Computed values

magnesium boron nitride in P4/mmm, #123, uniaxially strained by -2.4% along [110]
functional: LDA
theoretical bandgap: 0.36 eV

In<sub>5</sub>P<sub>4</sub>Sb in Imm2, #44, biaxial ε<sub>∥</sub> = -2.4%, (100) plane
functional: HISS+SOC
theoretical bandgap: 1.34 eV

D022 VNi<sub>3</sub>, uniaxially strained by +0.8% along [001]
functional: HSE06
theoretical bandgap: 0.00 eV

BeZn<sub>4</sub>Te<sub>5</sub> in I-4m2, #119
functional: r2SCAN
theoretical bandgap: 2.11 eV

Hg3GeS4 in P1
functional: HSE06+D3(BJ)
theoretical bandgap: 2.45 eV

Y2InBiO7 in Ama2
functional: r2SCAN
theoretical bandgap: 1.93 eV

211 MAX phase vanadium aluminum carbide, biaxial ε<sub>∥</sub> = -1%, (10-10) plane
functional: HISS
theoretical bandgap: 0.00 eV
observed: unstrained V2AlC (MAX phase, P63/mmc): band gap = 0 eV (a metal, no gap)

TiNbRu3Ga in Amm2, +3% uniaxial strain along [001]
functional: WC
theoretical bandgap: 0.00 eV

Cs2K2CdP2 in R-3m
functional: PBEsol+D3(BJ)
theoretical bandgap: 0.69 eV

Cd<sub>3</sub>N in P-6m2, #187
functional: r2SCAN
theoretical bandgap: 0.00 eV

K2Li4BiSb in Pmm2, -2.25% uniaxial strain along [001]
functional: HSE06
theoretical bandgap: 1.14 eV

zinc blende SiGe
functional: HLE17
theoretical bandgap: 1.29 eV
observed: Si0.5Ge0.5 (alloy, amorphous): optical gap = 1.43 eV (film, hydrogenated a-Si,Ge:H, about 50 at.% Ge, magnetron sputtered, Tauc plot)